Calculated properties

[optB88-vdW] TaMoS2Se2 (Pmc21), two-dimensional crystal, 4 layers: density of states within about 0.2 eV of the Fermi level = 0.525 states/eV per atom
[r²SCAN+SOC] Au3In (Pmmn), (001) facet, 5.1 Å film: density of states within about 0.2 eV of the Fermi level = 0.389 states/eV per atom
[HSE] BaMgAu2Zn2 (P-3m1): density of states within about 0.2 eV of the Fermi level = 0.449 states/eV per atom
[r²SCAN] copper antimony disulfide (CuSbS2) (C2/c): density of states within about 0.2 eV of the Fermi level = 0.179 states/eV per atom
[HSE] BaCo2Ga5 (Immm), (100) facet, 4.0 Å film: density of states within about 0.2 eV of the Fermi level = 0.453 states/eV per atom
[mBEEF] NbIrB3 (Cmcm): density of states within about 0.2 eV of the Fermi level = 0.260 states/eV per atom
[BEEF-vdW] ZrNi2Sn (Fm-3m), (110) facet, 4.4 Å film: density of states within about 0.2 eV of the Fermi level = 1.026 states/eV per atom
[r²SCAN] PdAu (Pmma), (100) facet, 4.7 Å film: density of states within about 0.2 eV of the Fermi level = 0.835 states/eV per atom
[r²SCAN] Y5SiSe5 (C2/m), (100) facet, 12.1 Å film: density of states within about 0.2 eV of the Fermi level = 0.284 states/eV per atom
[vdW-DF2] Lu5Ir2 (C2/c), (110) facet, 11.6 Å film: density of states within about 0.2 eV of the Fermi level = 0.858 states/eV per atom
[HSE] PtNi2CuAl4 (P4mm), (110) facet, 10.3 Å film: density of states within about 0.2 eV of the Fermi level = 0.279 states/eV per atom
[BEEF-vdW] PtNi2Cu3 (Cm), (010) facet, 7.8 Å film: density of states within about 0.2 eV of the Fermi level = 0.932 states/eV per atom, spin polarisation near the Fermi level = -50.49 %, largest spin moment on one atom = 0.652 μB
[HISS] Fe2Zr3Si4, (010)-oriented film, about 8 Å thick (on the ordered crystal's own axes), with Mn for the outermost Fe: density of states within about 0.2 eV of the Fermi level = 0.319 states/eV per atom, spin polarisation near the Fermi level = 2.65 %, largest spin moment on one atom = 4.054 μB
[r²SCAN+SOC] Ca2Pd4InSn (P-3m1), (10-10) facet, 11.8 Å film: density of states within about 0.2 eV of the Fermi level = 0.498 states/eV per atom
[HSE] Ba3LaO4 (C2/m), (010) surface, 9.4 Å film: density of states within about 0.2 eV of the Fermi level = 0.290 states/eV per atom
[r²SCAN] CaAuInGa (C2/m): density of states within about 0.2 eV of the Fermi level = 0.293 states/eV per atom